Simulation summary

transition-state theory on r²SCAN+rVV10 predicts that Cr adatom at a close-packed Au(100) step (remark: this method missed its lab check on barriers; the prefactor is assumed, and may be tenfold off) has a rate per path of descending the step by exchange (25 °C) of 3.3e+06 s⁻¹, a rate per path of descending the step by exchange (100 °C) of 5.5e+07 s⁻¹, a rate per path of descending the step by exchange (250 °C) of 1.4e+09 s⁻¹ and a rate per path of descending the step by exchange (400 °C) of 8.2e+09 s⁻¹.